Calculated properties

Crystal & Symmetry & Theory & Remark & Result \\
\hline
CdPb2S2Se & Cm & r2SCAN & - & lowest optical-branch frequency at the BZ center (negative for an imaginary mode) 35.55 cm⁻¹; average ε_∞ 10.38; n_∞ (orientational average) 3.221 \\
BaPdBiO6 (barium palladium bismuth oxide) & P312 & HSE06 & doubtful: the run may have ended in a false, metastable or unconverged electronic or spin state & lowest optical-branch frequency at the BZ center (negative for an imaginary mode) -678.8 cm⁻¹ \\